Computed values

YHfSb in P4/nmm, No. 129; r²SCAN; crystal density: 8.61 g cm⁻³; atomization energy per atom: 5.19 eV per atom; electronic density of states at the Fermi level N(E_F): 0.789 per eV per atom
SrTi₄Zn in P3̄m1, No. 164; r2SCAN+rVV10; crystal density: 4.11 g cm⁻³; energy relative to the most stable decomposition products: 64 meV/atom; atomization energy per atom: 3.91 eV per atom; electronic density of states at the Fermi level N(E_F): 0.71 per eV per atom
Ca₂₄Mg₇PdO₃₂ in C2/m, No. 12; PBE0; crystal density: 3.56 g cm⁻³
CaO₂ in Immm, No. 71, no spin; r²SCAN; crystal density: 3.14 g cm⁻³; atomization energy per atom: 4.73 eV per atom [experimental value: CaO2 (I4/mmm): density 3.23 g/cm³]